formula & symmetry & case & measured & method & remark & result \\
\hline
(11$\bar{2}$0) Br1 P1 Ti2 surface & P$\bar{6}$m2 & 8.4 Å thick & - & SevenNet-l3i5 (machine-learned potential) & - & surface energy 1.1 J/m2 \\
PbAs2O6 & P-31m & - & - & r²SCAN & doubtful: it includes the strain energy of another functional's geometry & formation energy -1.4 eV/atom \\
Mg1 Mn1 S3 & R$\bar{3}$ & vanadium-for-manganese substitution, substituted fraction x = 1/6 & - & LDA & - & net spin moment of the cell 2 μB; largest spin moment on one atom 2.494 μB \\
bcc Fe & Im-3m & (111) surface, 8.9 Å film & - & PBE+rVV10L & - & net magnetic moment 2.3 μB/atom \\
WSiC2 & P3m1 & B substituting for C (next to 3 Si and 1 W), 1 in 16 & - & PBE & - & lattice constant a 3.146 Å; lattice constant c 11.05 Å; mean distance from the doped site to its 4 nearest neighbours 2.009 Å; change in volume per atom 1.182 % \\
Ge2 Mo1 Si2 W1 & Amm2 & - & - & revPBE & - & density of states within about 0.2 eV of the Fermi level 0.141 states/eV per atom \\
tetradymite-type Sb$_{2}$SeTe$_{2}$ & - & free-standing 2D crystal, 1L nanosheet & - & rVV10 & - & electron affinity 4.5 eV \\
FeTi2S4 & C2/m & (001) surface, 5.0 Å film & - & LDA & doubtful & work function 5.3 eV \\
(110) B1 indium(III) nitride surface & - & 8.2 Å thick & - & optB86b-vdW & - & density of states within about 0.2 eV of the Fermi level 0.239 states/eV per atom \\
palladium diselenide (PdSe$_{2}$) & Pa$\bar{3}$ & neutral Pd$_\text{Se}$ center, supercell size: 24 atoms & - & PBEsol & - & density of states within about 0.4 eV of the Fermi level 0.583 states/eV per atom \\
lutetium(III) sulfide (Lu$_{2}$S$_{3}$) & R$\bar{3}$c & - & - & PBEsol & - & volume 23 Å³/atom \\
(001) Cu2 Ni1 Sn1 surface & Cmcm & 8.7 Å thick & - & RPBE & - & work function 4.4 eV \\
Mo1 S2 Te2 Ti1 & P3m1 & Sn$_\text{Ti}$ center, substituted fraction x = 1/4 & - & PBE+D3(BJ) & - & density of states within about 0.4 eV of the Fermi level 0.391 states/eV per atom \\
boron monoarsenide (BAs) & P6$_{3}$/mmc & free-standing 2D crystal, 2-layer-thick film & - & LDA & - & cleavage energy 0.2 J/m2 \\
Ge1 Si1 Ti1 V1 & Pm & Ga$_\text{Ge}$ center, at a (010) biaxial strain of -0.8% (ordered structure's axes), site fraction 1/6 & - & PET-OMAD-S (machine-learned potential) & - & substitution energy 0.0 eV \\
Hf1 N3 Ti2 & I4/mmm & - & - & PET-OMat-S (machine-learned potential) & - & elastic constant C44 116.0 GPa; Poisson's ratio (Hill average) 0.259; longitudinal speed of sound in a polycrystal 7.357 km/s; transverse speed of sound in a polycrystal 4.194 km/s; elastic Debye temperature 635.0 K \\
PtPdS4 & - & neutral Pt vacancy in a sheet, 36-atom cell, from the pure elements & - & PET-OMAD-S (machine-learned potential) & - & formation energy 4.3 eV \\
yttrium hexaboride (YB$_{6}$) & Pm$\bar{3}$m & (111) surface, 11.8 Å thick & YB6 (Pm-3m): work function = 2.22 eV (thermionic emission) & r²SCAN & - & work function 4.2 eV \\
M'-yttrium orthotantalate & - & neutral V$_\text{O}$ center (3-fold site), supercell size: 24 atoms & - & PBE & - & largest shift of a host atom 0.211 Å \\
copper silver sulfide (AgCuS) & Cmcm & - & - & PET-OMAD-S+D3(BJ) (machine-learned potential) & doubtful: it relaxed to a cell whose proportions differ from the given one's by over 8% & formation energy -0.1 eV/atom \\
Pt1 Ru11 & Pmm2 & - & - & WC & - & density of states within about 0.4 eV of the Fermi level 0.901 states/eV per atom \\
(110) As2 Ga1 Li1 Na2 surface & Cmce & 9.2 Å thick & - & PBE & - & calculated smallest direct gap 0.892 eV \\
La2Pd2Cd & P4/mbm & neutral Cd-on-Pd antisite, 30-atom cell, from the pure elements & - & PET-MAD-S 1.6 (machine-learned potential) & - & formation energy 1.3 eV \\
Ni2 Pd3 Pt1 Si3 & Amm2 & - & - & PBEsol & - & density of states within about 0.2 eV of the Fermi level 0.217 states/eV per atom; shear modulus (Hill average) 68.19 GPa; Young's modulus (Hill average) 184.7 GPa; Poisson's ratio (Hill average) 0.354; longitudinal speed of sound in a polycrystal 5.452 km/s; transverse speed of sound in a polycrystal 2.588 km/s \\